v2-sregTM gives the (1 1 0) RhZn surface in #221 (film thickness 18.9 Å) (remark: doubtful: the k-mesh, or the interpolation on it, may be too coarse) a density of electronic states g(E) within roughly 0.2 eV on either side of the Fermi level of 0.710 states/eV per atom.

PBEsol gives Ta4WC5 in #12 a density of electronic states g(E) within roughly 0.2 eV on either side of the Fermi level of 0.328 states/eV per atom, a Hill shear modulus of 226.3 GPa, an isotropic Young's modulus in the Voigt–Reuss–Hill (VRH) scheme of 558.9 GPa, a ν_VRH of 0.235, a polycrystalline P-wave velocity of 6.625 km/s and a polycrystalline transverse sound velocity of 3.899 km/s.

HSE03 predicts that the (1 1 0) Mn2GaGe surface in #107 (film thickness 5.7 Å) has a density of electronic states g(E) within roughly 0.2 eV on either side of the Fermi level of 0.317 states/eV per atom, a spin polarisation in the vicinity of the Fermi level of 18.32 % and a maximum local spin moment of 4.182 μ_B.

r2SCAN gives a (11-20) thin film of SrIrNiZn (thickness of about 8 Å, with substitution of the outermost Ir by Co) a density of electronic states g(E) within roughly 0.2 eV on either side of the Fermi level of 0.579 states/eV per atom, a spin polarisation in the vicinity of the Fermi level of -23.00 % and a maximum local spin moment of 2.016 μ_B.

HISS gives Ru3Co2Ni2 in #8 a density of electronic states g(E) within roughly 0.2 eV on either side of the Fermi level of 0.414 states/eV per atom, a spin polarisation in the vicinity of the Fermi level of -13.33 % and a maximum local spin moment of 2.152 μ_B.

r2SCAN predicts that the (10-11) CoNi4 surface in #166 (film thickness 6.3 Å) has a density of electronic states g(E) within roughly 0.2 eV on either side of the Fermi level of 1.036 states/eV per atom, a spin polarisation in the vicinity of the Fermi level of -71.91 % and a maximum local spin moment of 2.024 μ_B.

r2SCAN predicts that a (101) thin film of Fe6Co2N (≈8-Å-thick layer, indices in the ordered crystal's lattice basis) has a density of electronic states g(E) within roughly 0.2 eV on either side of the Fermi level of 0.463 states/eV per atom, a spin polarisation in the vicinity of the Fermi level of -39.17 % and a maximum local spin moment of 2.949 μ_B.

WC gives Ru2RhAl3 in #123 a density of electronic states g(E) within roughly 0.2 eV on either side of the Fermi level of 0.642 states/eV per atom.

BEEF-vdW gives the (001) surface of Sr2O5I in C2 (16.9 Å film) a density of electronic states g(E) within roughly 0.2 eV on either side of the Fermi level of 0.475 states/eV per atom.

r2SCAN predicts that the (11-20) BaSr2Cu surface in #166 (film thickness 8.7 Å) has a density of electronic states g(E) within roughly 0.2 eV on either side of the Fermi level of 1.343 states/eV per atom.

BLYP predicts that a (110) film of NiSe (about 9 Å thick) has a density of electronic states g(E) within roughly 0.2 eV on either side of the Fermi level of 0.919 states/eV per atom.

mBEEF gives YPd2ZnGa2 in P-3m1 a density of electronic states g(E) within roughly 0.2 eV on either side of the Fermi level of 0.417 states/eV per atom.

PBEsol+D4 gives a (001) thin film of LaAuIn (≈12-Å-thick layer, indices in the ordered crystal's lattice basis) a density of electronic states g(E) within roughly 0.2 eV on either side of the Fermi level of 0.752 states/eV per atom.

BEEF-vdW gives the (11-20) surface of Ni3Cu in R-3m (3.7 Å film) a density of electronic states g(E) within roughly 0.2 eV on either side of the Fermi level of 1.300 states/eV per atom, a spin polarisation in the vicinity of the Fermi level of -70.16 % and a maximum local spin moment of 0.768 μ_B.

HSE06 gives the (1 1 0) NbRh2Al surface in #123 (film thickness 4.1 Å) a density of electronic states g(E) within roughly 0.2 eV on either side of the Fermi level of 0.744 states/eV per atom.

HISS gives Ti4FeNi in #65 a density of electronic states g(E) within roughly 0.2 eV on either side of the Fermi level of 0.540 states/eV per atom.

r2SCAN gives the (1 1 0) Fe2AgAl3 surface in #123 (film thickness 8.1 Å) a density of electronic states g(E) within roughly 0.2 eV on either side of the Fermi level of 0.569 states/eV per atom and a maximum local spin moment of 2.524 μ_B.

PBEsol predicts that a (11-20) thin film of BaLa3 (film thickness ~11 Å) has a density of electronic states g(E) within roughly 0.2 eV on either side of the Fermi level of 1.743 states/eV per atom.

r²SCAN+SOC gives the (1 0 1) TaIr2 surface in #141 (film thickness 7.7 Å) a density of electronic states g(E) within roughly 0.2 eV on either side of the Fermi level of 0.686 states/eV per atom.

HSE06 predicts that the (1 1 0) TiW2 surface in #139 (film thickness 11.1 Å) has a density of electronic states g(E) within roughly 0.2 eV on either side of the Fermi level of 0.643 states/eV per atom.

PBEsol gives a (001) thin film of Hf2Ta3 (film thickness ~9 Å, {433}-oriented with respect to the parent cubic axes) a density of electronic states g(E) within roughly 0.2 eV on either side of the Fermi level of 1.191 states/eV per atom.

PBEsol gives a (0001) thin film of Fe2Co3 (~10 Å thick ({111} of the parent cubic lattice), outermost Fe replaced by Ru) a density of electronic states g(E) within roughly 0.2 eV on either side of the Fermi level of 1.373 states/eV per atom, a spin polarisation in the vicinity of the Fermi level of -21.99 % and a maximum local spin moment of 1.559 μ_B.

HSE06 gives Y5Au4Al in #123 a density of electronic states g(E) within roughly 0.2 eV on either side of the Fermi level of 0.447 states/eV per atom.

HSE12 predicts that the (11-20) RhPtCu2 surface in #160 (film thickness 4.0 Å) has a density of electronic states g(E) within roughly 0.2 eV on either side of the Fermi level of 0.181 states/eV per atom.

SG4 gives the (1 0 0) Ta5Pt surface in #12 (film thickness 19.3 Å) a density of electronic states g(E) within roughly 0.2 eV on either side of the Fermi level of 0.895 states/eV per atom.

r2SCAN predicts that the (11-20) surface of W4C3 in R-3m (4.5 Å film) has a density of electronic states g(E) within roughly 0.2 eV on either side of the Fermi level of 0.562 states/eV per atom.

HSE06 predicts that the (1 1 1) Ti3Ga surface in #221 (film thickness 6.9 Å) has a density of electronic states g(E) within roughly 0.2 eV on either side of the Fermi level of 1.145 states/eV per atom.

vdW-DF2 predicts that CrAs2 (chromium diarsenide) in #12 has a density of electronic states g(E) within roughly 0.2 eV on either side of the Fermi level of 0.459 states/eV per atom.

r²SCAN+SOC gives the (010) surface of Sc7Rh2Se2 in Imm2 (21.0 Å film) a density of electronic states g(E) within roughly 0.2 eV on either side of the Fermi level of 0.799 states/eV per atom.

PBEsol predicts that the (0 1 0) Co5NiGa6 surface in #65 (film thickness 12.0 Å) has a density of electronic states g(E) within roughly 0.2 eV on either side of the Fermi level of 0.559 states/eV per atom and a maximum local spin moment of 0.000 μ_B.

r²SCAN+SOC predicts that the (001) surface of Mg2Pd4Sn3 in C2/m (9.1 Å film) has a density of electronic states g(E) within roughly 0.2 eV on either side of the Fermi level of 0.636 states/eV per atom.

r²SCAN+D3(BJ)-ATM+SOC predicts that the (1 0 0) SrMg2SnSi surface in #107 (film thickness 9.2 Å) has a density of electronic states g(E) within roughly 0.2 eV on either side of the Fermi level of 0.383 states/eV per atom.